Computed values

Crystal; Space group; Functional; Lowest q = 0 optical phonon frequency ν_opt (minus sign if imaginary) [cm^-1]
orthorhombic Rh2GeAs; Pmc2_1, #26; GGA-PBEsol; 100.3